First-principles data

## amorphous SiO2/HfO2 interface modified by a layer of vanadium oxide
r²SCAN results
remark: a learned potential made the glass
excess energy per cation over the crystalline oxide: -0.210 eV